Relaxed structures from a DFT study of randomly placed Re atoms on Cu sites in CuAl2 (I4/mcm); 11.9 per 100 lattice sites, or 36% of the Cu sites

They can include metastable forms, forms that only their symmetry keeps from distorting, and reference structures, such as a clean host or a free molecule. Many lattices were held, and may come from another functional. Learned potentials proposed many of the starting structures, and made any amorphous part.

A periodic cell (140 Al, 45 Cu and 25 Re atoms), relaxed in PBEsol with the lattice free:
210
Lattice="-12.2016 -6.0988 4.945 -6.0804 12.1833 -4.9128 -3.0337 -9.1526 -12.327" pbc="T T T"
Re -9.155 3.001 -15.98
Al -10.137 0.945 -14.801
Al -8.196 -1.016 -14.697
Cu -12.224 -0.02 -13.655
Re -9.14 -3.069 -13.5
Cu -9.142 3.003 -13.46
Al -11.23 -4.026 -12.353
Al -7.028 -2.132 -12.388
Al -14.235 -5.172 -12.313
Al -8.188 -5.112 -12.253
Al -5.097 -4.039 -12.262
Al -19.196 -2.161 -12.289
Al -13.16 -2.079 -12.307
Al -16.22 -1.065 -12.297
Al -10.111 -0.989 -12.337
Al -14.21 0.948 -12.307
Al -8.138 0.965 -12.348
Al -11.172 2.001 -12.275
Al -10.146 5.042 -12.276
Al -4.035 -7.032 -12.219
Al -17.258 -4.115 -12.186
Cu -6.083 -0.031 -11.212
Re -9.209 -9.159 -11.079
Cu -12.167 -6.07 -11.099
Cu -15.211 -3.15 -11.082
Re -12.15 -0.045 -11.096
Cu -9.086 2.993 -11.073
Cu -18.307 -6.203 -10.983
Cu -6.133 -6.074 -11.013
Cu -9.04 -3.009 -10.985
Al -10.087 -11.298 -9.859
Al -7.066 -10.131 -9.91
Al -11.32 -8.214 -9.883
Al -14.247 -7.075 -9.866
Al -10.122 -5.077 -9.867
Al -13.129 -4.052 -9.908
Al -17.278 -2.166 -9.9
Al -11.191 -2.101 -9.872
Al -5.126 -2.065 -9.929
Al -14.209 -1.019 -9.917
Al -16.197 0.916 -9.861
Al -10.078 0.931 -9.895
Al -7.092 2.017 -9.888
Al -13.069 2.052 -9.877
Al -13.211 -10.192 -9.812
Al -17.272 -8.225 -9.771
Al -5.134 -8.207 -9.795
Al -8.211 -7.003 -9.831
Al -16.191 -5.179 -9.818
Al -4.098 -5.094 -9.837
Al -19.254 -4.074 -9.841
Al -7.014 -4.037 -9.764
Al -8.088 -0.953 -9.815
Al -11.103 4.055 -9.83
Al -8.063 5.011 -9.846
Cu -12.141 -12.243 -8.701
Cu -12.19 -6.101 -8.713
Cu -15.161 -3.071 -8.693
Re -5.989 0.038 -8.682
Cu -15.21 -9.152 -8.587
Re -9.161 -9.151 -8.643
Cu -18.277 -6.11 -8.628
Cu -6.071 -6.124 -8.595
Cu -9.147 -3.056 -8.635
Re -18.317 -0.069 -8.643
Cu -12.113 0.025 -8.587
Re -15.178 3.015 -8.603
Cu -9.09 3.023 -8.644
Cu -6.118 6.058 -8.5
Al -14.307 -5.166 -7.481
Al -17.284 -4.057 -7.54
Al -11.237 -3.987 -7.456
Al -7.014 -2.084 -7.454
Al -13.153 -2.026 -7.472
Al -16.151 -0.981 -7.488
Al -10.087 -0.962 -7.466
Al -14.287 -11.21 -7.408
Al -11.219 -10.158 -7.387
Al -13.149 -8.172 -7.441
Al -7.02 -8.172 -7.437
Al -16.23 -7.084 -7.422
Al -10.127 -7.027 -7.382
Al -2.107 -5.168 -7.404
Al -8.145 -5.11 -7.434
Al -5.146 -4.06 -7.36
Al -4.023 -1.075 -7.396
Al -14.202 0.933 -7.435
Al -8.187 0.956 -7.419
Al -17.256 2.03 -7.439
Al -11.145 2.123 -7.407
Al -5.031 2.18 -7.447
Al -13.112 4.007 -7.431
Al -10.041 5.091 -7.45
Al -19.228 -2.169 -7.33
Al -7.088 4.018 -7.289
Al -8.177 7.034 -7.327
Cu -15.248 -3.024 -6.32
Cu -9.151 -3.007 -6.27
Cu -12.159 6.067 -6.279
Re -12.215 -12.232 -6.209
Cu -15.302 -9.138 -6.167
Cu -6.109 -6.114 -6.151
Re -12.225 -6.043 -6.18
Re -3.034 -3.084 -6.167
Cu -12.161 0.058 -6.239
Re -6.042 0.064 -6.196
Cu -9.137 3.064 -6.162
Re -9.115 -9.128 -6.134
Re -18.234 -0.024 -6.125
Cu -15.2 3.033 -6.127
Cu -6.053 6.064 -6.098
Cu -9.2 9.094 -6.052
Al -11.191 4.012 -5.057
Al -13.236 -10.155 -4.99
Al -14.291 -7.172 -5.042
Al -4.004 -5.22 -4.966
Al -10.134 -5.058 -4.978
Al -16.281 -4.898 -4.969
Al -7.144 -4.084 -4.972
Al -13.282 -3.993 -5.028
Al -14.055 -0.987 -4.96
Al -8.139 -1.006 -4.98
Al -19.191 2.018 -4.967
Al -8.138 5.132 -4.95
Al -14.34 -13.192 -4.941
Al -11.249 -8.184 -4.924
Al -8.099 -7.058 -4.91
Al -5.13 -2.098 -4.939
Al -17.158 -1.942 -4.932
Al -11.077 -1.817 -4.923
Al -16.336 1.084 -4.873
Al -10.126 1.14 -4.942
Al -7.082 2.145 -4.938
Al -10.164 6.993 -4.916
Al -7.111 8.093 -4.915
Al -3.979 1.079 -4.847
Al -13.294 2.044 -4.836
Al -5.078 4.023 -4.822
Al -14.318 5.001 -4.817
Cu -15.266 -9.195 -3.773
Re -12.276 -6.072 -3.733
Cu -6.042 -6.102 -3.727
Re -2.932 -3.081 -3.736
Re -9.186 -3.034 -3.723
Re -15.187 -2.901 -3.726
Re -6.112 0.012 -3.719
Re -12.085 0.148 -3.653
Cu -9.088 3.144 -3.679
Re -12.221 5.951 -3.731
Cu -6.101 6.089 -3.708
Cu -9.137 9.06 -3.678
Re -3.018 3.102 -3.558
Re -15.339 2.966 -3.534
Al -13.27 -8.11 -2.506
Al -10.199 -7.121 -2.546
Al -8.137 -5.168 -2.506
Al -14.16 -4.895 -2.464
Al -5.033 -4.064 -2.534
Al -7.049 -2.069 -2.488
Al -13.236 -1.831 -2.455
Al -4.116 -1.109 -2.501
Al -5.082 2.037 -2.451
Al -10.173 5.098 -2.451
Al -14.198 7.036 -2.48
Al -11.247 8.022 -2.526
Al -11.225 -4.105 -2.44
Al -1.019 -2.031 -2.387
Al -10.117 -0.895 -2.362
Al -8.073 1.119 -2.431
Al -13.26 4.02 -2.387
Al -7.09 4.048 -2.371
Al -8.15 7.036 -2.406
Al -16.242 -1.003 -2.339
Al -14.161 1.023 -2.339
Al -2.056 1.047 -2.347
Al -17.301 1.996 -2.261
Al -11.108 2.059 -2.335
Al -16.249 5.058 -2.29
Al -4.042 5.104 -2.331
Re -9.139 -3.068 -1.28
Cu -12.215 -6.098 -1.157
Cu -15.196 -2.995 -1.159
Cu -6.081 -0.008 -1.231
Cu -9.159 3.037 -1.205
Cu -12.217 0.003 -1.06
Cu -12.194 6.059 -1.135
Cu -15.188 3.013 -1.003
Cu -3.089 3.012 -1.041
Al -11.062 -8.006 0.045
Al -14.215 -7.057 -0.007
Al -10.124 -5.11 -0.034
Al -7.09 -4.127 -0.038
Al -11.209 -2.127 0.016
Al -8.181 -1.038 0.001
Al -2.199 -0.966 0.01
Al -7.066 2.091 0.043
Al -5.136 -2.076 0.054
Al -16.183 0.924 0.099
Al -10.09 0.982 0.062
Al -4.101 0.996 0.117
Al -17.376 3.888 0.126
Al -13.222 -4.028 0.151
Al -14.228 -0.968 0.19
Al -13.138 2.051 0.188
Cu -12.174 -6.073 1.23
Cu -9.177 -3.085 1.282
Cu -12.136 -0.012 1.308
Al -11.176 -4.104 2.532
Al -13.119 -2.095 2.593
Re -12.243 -6.123 3.786

A periodic cell (140 Al, 45 Cu and 25 Re atoms), relaxed in PBEsol with the lattice free:
210
Lattice="-3.0527 -3.0289 -12.5657 -3.0504 -15.0261 2.4831 -15.2687 3.0145 2.5178" pbc="T T T"
Cu -6.255 -6.055 -11.29
Cu -9.11 -2.953 -11.293
Re -3.105 -3.146 -11.207
Al -5.132 -7.979 -10.185
Al -10.112 -5.021 -10.151
Al -13.222 -4.07 -10.206
Al -14.22 -0.97 -10.205
Al -8.025 -13.069 -10.072
Al -10.315 -10.986 -10.106
Al -11.096 -7.958 -10.145
Al -7.218 -16.21 -9.976
Al -7.149 -10.006 -10.011
Al -8.162 -7.071 -9.993
Al -7.127 -4.003 -10.017
Al -11.232 -2.105 -10.036
Al -4.176 -5.063 -9.943
Al -5.109 -2.109 -9.923
Re -6.053 -12.007 -8.866
Re -15.254 -8.993 -8.905
Cu -12.19 -6.003 -8.863
Re -18.354 -5.875 -8.888
Cu -15.198 -3.037 -8.905
Cu -12.189 -12.104 -8.797
Re -9.235 -9.078 -8.814
Cu -6.119 -6.049 -8.782
Cu -9.117 -3.061 -8.8
Cu -9.171 -15.038 -8.674
Cu -3.098 -2.982 -8.598
Al -14.214 -11.043 -7.66
Al -20.232 -10.898 -7.651
Al -19.458 -7.864 -7.71
Al -16.467 -7.053 -7.698
Al -13.15 -14.146 -7.587
Al -8.111 -11.072 -7.577
Al -17.291 -10.13 -7.645
Al -7.173 -8.096 -7.56
Al -8.185 -5.055 -7.573
Al -14.09 -4.843 -7.559
Al -17.215 -4.038 -7.59
Al -11.097 -4.032 -7.583
Al -13.354 -1.905 -7.563
Al -10.165 -0.992 -7.626
Al -11.166 -16.055 -7.496
Al -19.422 -14.097 -7.483
Al -7.163 -13.948 -7.527
Al -16.204 -12.983 -7.549
Al -10.183 -13.022 -7.475
Al -5.046 -10.05 -7.524
Al -11.222 -10.037 -7.512
Al -13.24 -7.988 -7.55
Al -10.164 -7.067 -7.529
Al -4.158 -7.01 -7.531
Al -5.131 -4.028 -7.472
Al -7.063 -2.043 -7.498
Al -16.449 -1.117 -7.439
Re -15.263 -15.075 -6.373
Cu -9.104 -15.034 -6.318
Re -18.353 -12.094 -6.318
Cu -12.157 -12.06 -6.307
Cu -6.099 -12.059 -6.262
Re -15.354 -8.974 -6.335
Cu -18.368 -5.973 -6.322
Re -12.168 -5.991 -6.313
Cu -6.176 -6.019 -6.323
Re -15.317 -2.985 -6.26
Cu -9.17 -2.998 -6.323
Cu -12.227 0.034 -6.263
Cu -9.131 -9.072 -6.208
Cu -3.122 -3.068 -6.185
Al -14.152 -13.115 -5.157
Al -17.151 -13.934 -5.106
Al -16.416 -11.037 -5.081
Al -19.499 -10.227 -5.074
Al -13.223 -10.072 -5.147
Al -5.17 -8.069 -5.087
Al -14.22 -7.049 -5.073
Al -8.137 -7.029 -5.052
Al -10.043 -5.037 -5.054
Al -7.131 -4 -5.133
Al -10.986 -1.91 -5.063
Al -8.143 -0.954 -5.106
Al -7.142 -16.03 -4.998
Al -11.176 -14.14 -5.023
Al -20.376 -13.129 -5.012
Al -10.225 -11.001 -5.024
Al -4.109 -10.968 -4.959
Al -7.132 -9.99 -4.956
Al -11.222 -8.104 -5.005
Al -17.254 -7.837 -4.981
Al -4.076 -5.047 -4.996
Al -13.337 -3.937 -5.027
Al -14.273 -1.068 -4.953
Al -5.051 -14.002 -4.935
Al -8.215 -12.951 -4.945
Al -16.465 -4.822 -4.94
Al -5.163 -2.069 -4.941
Al -17.334 -2 -4.914
Al -2.165 -1.02 -4.848
Al -16.433 1.021 -4.821
Cu -12.249 -12.096 -3.876
Cu -6.099 -6.032 -3.912
Re -12.238 -5.917 -3.872
Re -15.299 -9.102 -3.826
Cu -9.186 -8.998 -3.761
Cu -9.048 -3.006 -3.836
Re -9.125 -15.033 -3.734
Cu -18.364 -12.146 -3.725
Re -6.123 -11.995 -3.735
Cu -3.03 -9.031 -3.67
Re -18.358 -5.957 -3.743
Cu -3.138 -3.039 -3.718
Re -12.244 -0.135 -3.697
Cu -15.31 -2.973 -3.619
Al -13.18 -8.036 -2.674
Al -14.156 -11.044 -2.605
Al -7.069 -8.045 -2.551
Al -4.051 -6.959 -2.552
Al -10.195 -6.946 -2.6
Al -8.158 -5.098 -2.642
Al -11.106 -4.034 -2.576
Al -7.156 -1.923 -2.561
Al -13.255 -14.085 -2.486
Al -7.172 -13.951 -2.463
Al -10.181 -13.043 -2.524
Al -4.076 -12.9 -2.507
Al -8.13 -10.972 -2.488
Al -17.227 -10.147 -2.485
Al -11.235 -10.023 -2.477
Al -5.107 -10 -2.491
Al -16.342 -7.048 -2.516
Al -14.29 -5.077 -2.465
Al -2.122 -5.061 -2.535
Al -5.178 -3.881 -2.533
Al -1.033 -2.072 -2.471
Al -10.052 -0.992 -2.533
Al -4.023 -0.993 -2.454
Al -16.411 -13.171 -2.376
Al -17.392 -3.971 -2.368
Al -16.388 -1.032 -2.38
Al -14.379 0.855 -2.402
Al -13.188 -2.159 -2.32
Re -6.105 -5.947 -1.378
Cu -9.158 -3.054 -1.42
Re -12.186 -12.091 -1.274
Cu -15.207 -8.998 -1.325
Cu -9.145 -9.001 -1.307
Cu -3.047 -9.018 -1.287
Cu -12.244 -6.038 -1.321
Re -12.167 0.027 -1.27
Cu -9.063 -14.981 -1.159
Cu -6.133 -11.974 -1.188
Cu -15.294 -3.069 -1.247
Cu -3.051 -2.965 -1.236
Cu -6.079 -0.016 -1.219
Re -18.346 -12.042 -1.135
Al -5.124 -8.009 -0.191
Al -8.118 -6.998 -0.173
Al -7.085 -3.985 -0.15
Al -14.141 -13.049 -0.056
Al -10.096 -11.073 -0.124
Al -13.213 -10.108 -0.082
Al -11.131 -7.969 -0.082
Al -2.035 -6.899 -0.146
Al -4.096 -5.006 -0.098
Al -1.063 -3.904 -0.12
Al -11.194 -2.053 -0.058
Al -11.121 -14.067 0.046
Al -5.138 -14.008 0.033
Al -4.049 -11.054 0.032
Al -16.304 -10.988 0.038
Al -17.215 -8.038 0.05
Al -14.265 -7.03 0.015
Al -16.247 -5.065 -0.028
Al -10.149 -5.027 -0.014
Al -13.207 -3.958 -0.046
Al -5.04 -1.927 0.038
Al -14.267 -0.913 -0.031
Al -8.102 -0.917 -0.014
Al -10.103 0.966 -0.04
Al -7.049 -9.953 0.135
Al -2.086 -1.041 0.084
Al -8.112 -12.955 0.162
Cu -3.074 -8.938 1.084
Re -9.045 -2.986 1.114
Cu -15.271 -2.929 1.12
Re -15.15 -9.109 1.197
Cu -9.157 -8.999 1.191
Cu -6.058 -6.059 1.179
Re -12.23 -5.987 1.191
Re -18.387 -11.994 1.299
Cu -12.071 -12.034 1.277
Cu -12.242 0.046 1.288
Re -6.054 -12.016 1.369
Al -11.118 -3.899 2.338
Al -17.289 -9.91 2.39
Al -13.145 -8.117 2.427
Al -16.208 -7.048 2.38
Al -10.125 -7.006 2.436
Al -14.365 -4.966 2.449
Al -13.222 -2.011 2.435
Al -7.067 -14.074 2.521
Al -16.262 -12.969 2.47
Al -10.126 -13.035 2.543
Al -14.15 -11.037 2.491
Al -8.144 -11.029 2.509
Al -11.068 -10.062 2.52
Al -14.2 1.039 2.508
Cu -12.187 -12.026 3.646
Cu -15.268 -9.095 3.732
Cu -18.292 -12.001 3.773
